Simulation summary

Formula & Symmetry & System & Functional & Remark & Result \\
\hline
ordered Cd$_{0.5}$Zn$_{0.5}$O & No. 115 & - & HSE06 & - & calculated widest gap near the Fermi level 1.427 eV; calculated gap between filled and empty levels 1.427 eV \\
LaHg2 & P6/mmm & neutral Hg-on-La antisite, 36-atom cell & r²SCAN & - & density of states within about 0.4 eV of the Fermi level 0.633 states/eV per atom \\
Ru$_2$SiZn & No. 123 & - & GGA-PBEsol & - & lattice constant a 2.910 Å; lattice constant c 6.027 Å; density 9.615 g/cm³; mean distance to the nearest neighbour 2.517 Å; shortest distance between two atoms 2.481 Å \\
ordered Sn$_{0.0625}$Ge$_{0.0625}$Si$_{0.875}$ & No. 111 & substitutional gallium impurity at the silicon site (GaSi) (site 5 of 5), 1/28 substitution & GGA-PBEsol & doubtful & mean distance from the doped site to its 4 nearest neighbours 2.431 Å \\
Ti4MoN5 & C2/m & - & GGA-PBEsol & without LO-TO splitting & highest zone-center phonon 623 cm⁻¹ \\
ordered CdSe$_{0.5}$S$_{0.5}$ & No. 31 & (100) facet, 4.3 Å thick layer & HSE06@PBE & - & calculated band gap 2.84 eV \\
NbO & Pm-3m & (110) surface, 4.0 Å film & GGA-PBEsol & - & density of states within about 0.2 eV of the Fermi level 0.823 states/eV per atom \\
TiSiO4 & Cmmm & (100) surface, 6.3 Å film & HSEsol & - & electron affinity 4.26 eV \\